DFT results

Cd3SbBr2Cl in Pm by PBEsol -> formation energy per atom -0.62 eV atom⁻¹
VFe2Cu in I-4m2 by PBEsol (remark: doubtful) -> formation energy per atom 0.01 eV atom⁻¹
Na2V2Br5Cl in Amm2 by HSE06 (remark: not the ground state) -> formation energy per atom -1.59 eV atom⁻¹
AuPt2Zn in P4/mmm by revTPSS (remark: doubtful: it includes the strain energy of another functional's geometry) -> formation energy per atom -0.25 eV atom⁻¹
PdTe5 in P2/m by LDA -> formation energy per atom -0.18 eV atom⁻¹
Zr2Zn2Al3In in Fmmm by HSE06 -> formation energy per atom -0.46 eV atom⁻¹
CoNiCu in I4mm by OFR2 -> formation energy per atom 0.06 eV atom⁻¹
NaIn2Br3 in Immm by r²SCAN+rVV10 -> formation energy per atom -1.20 eV atom⁻¹
NiCoS2 in R-3m by PBEsol -> formation energy per atom -0.27 eV atom⁻¹
Cu5InF8 in I-4 by vdW-DF2 (remark: doubtful: it relaxed to a cell whose proportions differ from the given one's by over 8%) -> formation energy per atom -1.68 eV atom⁻¹
SrPdNiZn in R3m by BEEF-vdW -> formation energy per atom -0.34 eV atom⁻¹
Rb2PbCd2S4 in C2/m by PET-MAD-S 1.6 (machine-learned potential) -> formation energy per atom -1.02 eV atom⁻¹
Na2CdZn3AlGaTe8 in P1 by r²SCAN -> formation energy per atom -0.64 eV atom⁻¹
Rb2NaInCl4 in P2/m by PET-OMat-S (machine-learned potential) -> formation energy per atom -1.74 eV atom⁻¹
BaBiAs in P21/m by r²SCAN+SOC -> formation energy per atom -0.91 eV atom⁻¹
Ti2Ge in I4/mcm by PET-MAD-S 1.6 (machine-learned potential) -> formation energy per atom -0.60 eV atom⁻¹